DFT results

With TASK on r2SCAN+rVV10 geometries, we obtain for W-site-doped 2H-WS2 (P63/mmc) with an atomic ratio Ru/(W + Ru) of 4.17% (7.7×10²⁰ cm⁻³) (no SOC, bulk layered, periodic neutral dopants at the undoped r2SCAN+rVV10 lattice constants, mm2 site) (remark: not checked against measurements; another form is close in energy, and other methods may prefer it) a ΔE of the fourth-lowest split CBM level relative to the undoped CBM of 0.037 eV, a spectral weight of the 4th-lowest sublevel of the split conduction band minimum of 21 %, a shift on doping of the fifth-lowest level into which the conduction band edge splits of 0.234 eV and a spectral weight of the fifth-lowest level into which the conduction band edge splits of 12 %.
Calculations on S-site-doped 2H-MoS2 (P63/mmc) with an atomic ratio Cl/(S + Cl) of 2.08% (7.7×10²⁰ cm⁻³) (bulk layered material, dopants in the neutral charge state, periodically repeated, pristine-host r2SCAN+rVV10 cell, Cs (m) point symmetry at the dopant site, without SOC) with r2SCAN on r2SCAN+rVV10 geometries (remark: not checked against measurements; another form is close in energy, and other methods may prefer it) yield a shift on doping of the fourth-lowest level into which the conduction band edge splits (majority spin) of 0.021 eV and a spectral weight of the fourth-lowest level into which the conduction band edge splits (majority spin) of 17 %.